Computed values

1. pristine Cu(100) surface, etch step CH3Cl(g) → CH3 (on 2 Cu) + Cl (on 4 Cu) (CH3Cl breaking its C-Cl bond), 1.01 nm² cell: r2SCAN+rVV10 Bader charge of the reacting Cu at the TS 0.13 e, Bader charge of the reacting C at the TS -0.03 e, Bader charge of the reacting Cl at the TS -0.47 e